CoPtMo<sub>2</sub> [Pmm2] by DFT (PBEsol) => bulk elastic modulus 293 GPa
KGeF<sub>3</sub> [P2<sub>1</sub>/m] by DFT (PBEsol) => bulk elastic modulus 14 GPa